Calculated properties

When a free-standing (-101) film of 12 cation layers cut from monoclinic (P21/c) HfO2 (bare) is calculated with r²SCAN+rVV10 (remark: not checked against measurements; the k-mesh can miss a band edge), the ionisation potential averaged over the two faces is 6.88 eV, the electron affinity referenced to the mean vacuum level of the two surfaces is 2.40 eV and the computed bandgap (counting any surface states) is 4.49 eV.

When a freestanding ZrO2 membrane with (110) faces and 6 cation layers, derived from the tetragonal P42/nmc polymorph (indexed on a 3.6 × 3.6 × 5.2 Å cell, with 2 × (O added as a peroxide) on each face per 26 Å² cell) is calculated with HSE06 on r²SCAN+rVV10 geometries (remark: this method missed its lab check; the k-mesh can miss a band edge), the ionisation potential from the bulk valence band maximum averaged over the two faces is 9.20 eV.